Computed values

r2SCAN molecular dynamics run on rearranged form of bare monoclinic HfO2(001), then modified (added HCl: 5.7 per nm²), recoil ejection of HfCl from the surface, kick away from the surface along its normal, on HfCl as a whole, 5 Hf-O and 1 Hf-Cl anchoring bonds, Hf 2.21 Å below the topmost atom, 1.06 nm² cell, 0 K (remark: not checked against measurements; may be off, as the trajectory didn't conserve energy well) finished: estimated outward translational kinetic energy of emitted HfCl₂(OH)₂ far from the surface, given a recoil of 15.44 eV = 0.68 eV